alpha-quartz SiO2 in P3221, C on Si's site next to interstitial Li, charge -1, C1 symmetry, local vibrational mode: the highest of 3, mainly a stretch of O-C; PBEsol at r²SCAN's lattice (remark: its lab check passed, but had no case like this); harmonic vibrational wavenumber: 1269 cm^-1
gas-phase dissociation ReO(NMe2) → Re(NMe2) + O; CCSD(T)//ωB97X-D3(BJ) (remark: not checked against measurements; some of this molecule's thresholds have a large triples correction); bond dissociation energy (BDE) at 0 K: 6.93 eV
thermal ALD of CuAl2 on Al-terminated θ-CuAl2(001) from Cu(P(CH3)3)Cp, then Al(CH3)3, doses: 10 Pa for 2 s then 100 Pa for 10 s, with 5 s purges; a mean-field microkinetic model on RPBE//rev-vdW-DF2 (worse than guessing on published processes) (remark: this model missed its lab check; the precursor already loosens a ligand as it lands; the model has no sink for the precursor's carbon, so any that stays limits growth; saturation is unsure, as dense layers rebuild the surface; self-limited growth, off the film's composition, with solid C favoured; not yet steady); net Al growth per cycle at 200 °C: 0.016 atoms/nm²; net Cu growth per cycle at 200 °C: 0.20 atoms/nm²
the sublimation Zr2(NMe2)8(s) → Zr2(NMe2)8(g), molecular crystal, space group C2/c, 2 formula units per primitive cell, hypothetical packing copied from the Hf analogue; r²SCAN+rVV10//rev-vdW-DF2 (remark: the same calculation in rev-vdW-DF2 missed its lab check on differences between like compounds); magnitude of the static lattice energy (vibrations neglected): 153.8 kJ mol⁻¹; molar enthalpy of sublimation at T = 298 K: 150.9 kJ mol⁻¹
wet chemical oxidation of the Ga-Sb bond in GaSb (cluster model Ga(OH)2(H2O)-SbH2) by aqueous H2O2, 3 further explicit waters, etchant at 1 mol/L, multistep oxidation; B3LYP-D4/C-PCM (remark: this method missed its lab check; B3LYP-D4 and ωB97M-V disagree, so the saddle may be misplaced; the metal has fewer neighbors than in many solids, so may react far more easily than its film; the metal may hold too few waters; ωB97M-V's barriers on metals are below measured ones); Gibbs free energy increase at 25 °C between the two points that define the ωB97M-V barrier: 66.4 kJ mol⁻¹
AlN(0001) with three NH2 and one NH3 per four surface Al atoms, reaction N-H* + Mo(NMe2)4 → N-Mo(NMe2)3* + HNMe2 (Mo(NMe2)4 = tetrakis(dimethylamido)molybdenum), 1.00 nm² cell, gas at 10 Pa; transition-state theory on HSE06-D3(BJ)//r²SCAN+rVV10 (remark: r2SCAN+rVV10 missed its lab check on sticking probabilities; a lower path may exist; crowded by its periodic images; its electronic state is in doubt; the polar slab has an unscreened field); Arrhenius E_a of the reaction from the adsorbed state at 250 °C: 1.71 eV; log k (base 10, k in s⁻¹) for the surface reaction from the adsorbed state at 250 °C: -7.5; log10 of the reactive uptake coefficient at 250 °C: -19.1
dissociative ionization of gaseous C2N2 into NCC + N⁺ + 2 e⁻ by electron impact, parent molecule: cyanogen; ωB97M-V//ωB97X-D3(BJ); thermodynamic threshold (T = 0 K): 23.15 eV
W(110)/a-SiO2/W(110) stack with 1.8 extra O atoms per nm², O atom (bonded to 2 Si at 1.62 to 1.63 Å with an angle of 133°; 3.2 Å into the amorphous SiO2 from the electrode's outer plane) in a stack; DFT-r2SCAN (remark: one small model of the interface; the stack has a lower, rebuilt form); O Bader charge (ground state): -1.68 e; electron gain on the core-hole atom in bands within about 1 eV of the Fermi level: 0.00
gas-phase dissociative electron attachment e⁻ + SiMe3(CH2Ph) → SiMe2(CH2Ph) + CH3⁻; PBE0-D3(BJ)//ωB97X-D3(BJ) (remark: not checked against measurements); thermodynamic threshold (T = 0 K): 3.85 eV
zinc blende GaN with Sc on 41.7% of the cation sites, stress-free, one quasi-random Ga28Sc20N48 cell; HSE06 on r²SCAN+rVV10 geometries (remark: not checked against measurements); VBO vs. wurtzite phase, anion-site alignment: -0.20 eV; ΔCBM vs. wurtzite, anion alignment: -0.14 eV
gaseous HfF, name: hafnium monofluoride; B2GP-PLYP-D3(BJ)//ωB97X-D3(BJ) (remark: not checked against measurements; more diffuse functions might bind the anion more; the ion is at best metastable); EA_ad: 0.04 eV
isolated neutral B–Al diatomic system, lowest electronic state found, classical scattering by the repulsive part of the potential, by centre-of-mass energy; scalar-relativistic PBE0 (remark: not checked against measurements); σ_MT(E = 100 eV): 1.69 Å²; σ_MT(E = 300 eV): 0.809 Å²; σ_MT(E = 1000 eV): 0.318 Å²; σ_MT(E = 3000 eV): 0.105 Å²
bare RuAl(110), Cl atom (bonded to Si, and to Ru of the surface) of intact adsorbed SiH3Cl, coverage 1.00 per nm²; RPBE ΔSCF on r²SCAN+rVV10 geometries (remark: its lab check passed, but had no case like this; at best metastable, as a reacted form is lower); chlorine 2p3/2 electron binding energy below the Fermi level after calibration against a single experimental peak: 200.23 eV
4H-silicon carbide, B-on-C substitution (BC), 4H polytype, quasi-cubic (k) C site, charge -1; DFT-PBEsol; on-site force constant of B along the softest direction: 25.6 eV/Å²; middle eigenvalue of the on-site force-constant matrix of B: 26.0 eV/Å²; on-site spring constant k_max of boron in the direction of greatest stiffness: 26.0 eV/Å²
O vacancy near the interface of monoclinic HfO2(001) on amorphous SiO2, 1.5 Å into the monoclinic HfO2 from interface 1, at a site bonded to 3 Hf, Fermi level at the VBM of monoclinic HfO2, against O2 molecules; DFT-r2SCAN (remark: one site in one model; not checked against measurements); E_form(q = +2): 1.26 eV; E_form(q = +1): 3.85 eV; E_form(q = 0): 7.12 eV; E_form(q = -1): 11.73 eV; E_form(q = -2): 16.77 eV
transformation of H2O plus SiF(OH)2(OSiF3) into SiF3(OH) plus SiF(OH)3 under aqueous conditions, undissociated molecules at 1 mol/L in pure water, no explicit solvent; ωB97M-V/C-PCM//B3LYP-D4 (remark: checked against only a few measurements); Gibbs free energy of reaction at 25 °C: -3.3 kJ mol⁻¹